We ran r2SCAN+rVV10 on monoclinic KVS3 (P21/m) and found that its first-neighbor distance r(V–S) is 2.07 Å and its first-neighbor distance r(K–S) is 3.22 Å.
We ran r²SCAN on trigonal Mg6Ag10In (P-31m) and found that its position of the reflectivity dip is 550 nm and its dip reflectivity R_dip is 72 %.
When CaScAgSn (F-43m) is calculated with r²SCAN, the plasma frequency ω_p is 3.49 eV, the rms electron group velocity at E_F is 4.50 ×10⁵ m/s and the product of resistivity and mean free path is 20.0 ×10⁻¹⁶ Ω m².
When monoclinic La3B2N3 (P2/m) is calculated with r²SCAN, the per-atom electron population of the occupied La(5d) states is 1.5, the occupied La 5d band centre relative to E_F is -2.77 eV, the per-atom electron population of the occupied La(4f) states is 0.2, the occupied La 4f band centre relative to E_F is -2.28 eV, the per-atom electron population of the occupied B(2p) states is 2.0 and the occupied B 2p band centre relative to E_F is -4.00 eV.
We ran r2SCAN+U on triclinic La4Mn3TiO12 (P-1) and found that its effective density of states in the valence band at 300 K is 5.3e+19 cm⁻³, its VB1–VB2 splitting in the spin channel of the VBM is 0.09 eV and its separation of the valence-band edges of the two spin channels is 2.12 eV.
We ran r²SCAN on hexagonal Zr2CoGa3 (P63/mmc) and found that its worst-axis ρ_0λ is 27.2 ×10⁻¹⁶ Ω m² and its transport spin polarization is 40 %.
We ran r²SCAN on tetragonal NaMg2AlS4 (I-42m) and found that its m_e* is 0.30 m_0.
When rhombohedral CrMoO3 (R-3) is calculated with r2SCAN+U, the effective hole mass parallel to the ab plane is 5.4 m_0 and the hole mass parallel to the c-axis is 5.1 m_0.
We ran HSE on Fr2CuF6 (I4/mmm) and found that its theoretical energy band gap is 2.0 eV.
We ran r²SCAN on hexagonal CsC6 (P63/mmc) and found that its σ_abs/V for a small spherical nanoparticle in water at λ = 400–700 nm is 42 μm²/μm³ and its σ_abs/V for a small spherical nanoparticle in water at λ = 700–1350 nm is 7.3 μm²/μm³.
We ran r2SCAN+U on monoclinic Ca2CrVO7 (Cm) and found that its energy above the hull (EAH) is 53 meV per atom and its density is 3.05 g/cc.
We ran r²SCAN on orthorhombic PdPtGa (Pnma) and found that its first-neighbor distance r(Pt–Ga) is 2.54 Å and its first-neighbor distance r(Pd–Ga) is 2.58 Å.